{"formula": "Mg3SeTe2", "sg": "P3m1, trigonal", "xc": "PET-OMAD-S (machine-learned potential)", "bulk modulus [GPa]": 37}